First-principles data

## SiH2(CH3)2(a) → SiH2CH3(a) + CH3(a) on the copper (111) surface
r2SCAN+rVV10//rev-vdW-DF2 results
remark: not checked against measurements
reaction energy relative to isolated adsorbed species, without coadsorbate interactions: 0.31 eV